[r2SCAN] monoclinic Na6Si2Se7 (C2/c): shear modulus of elasticity = 11 GPa, Young's modulus = 29 GPa
[r2SCAN] Ru63Cu (Fmm2): shear modulus of elasticity = 202 GPa, Young's modulus = 505 GPa
[LDA] AuCu3-type NdPt3: shear modulus of elasticity = 76 GPa, Young's modulus = 201 GPa
[r2SCAN+rVV10] hexagonal CsPd2In9 (P6/mmm): shear modulus of elasticity = 20 GPa, Young's modulus = 52 GPa
[r2SCAN+rVV10] monoclinic HgIn4Te3 (P2_1/m): shear modulus of elasticity = 16 GPa, Young's modulus = 42 GPa
[r2SCAN] monoclinic Y2Co (C2/m): shear modulus of elasticity = 28 GPa, Young's modulus = 70 GPa
[r2SCAN+U] triclinic Ca16CrMo15O48 (P-1): shear modulus of elasticity = 84 GPa, Young's modulus = 219 GPa
[r2SCAN] tetragonal KN3 (I4/mcm): shear modulus of elasticity = 14 GPa, Young's modulus = 35 GPa
[r2SCAN] orthorhombic Hf5B6 (Cmmm): shear modulus of elasticity = 193 GPa, Young's modulus = 445 GPa
[r2SCAN] Y4SnS2 (Cmcm): shear modulus of elasticity = 40 GPa, Young's modulus = 104 GPa
[r2SCAN+D4] rhombohedral GeAs2Te4 (R-3m): shear modulus of elasticity = 27 GPa, Young's modulus = 65 GPa
[r2SCAN] rhombohedral Ba3Pt8Tl (R3m): shear modulus of elasticity = 46 GPa, Young's modulus = 122 GPa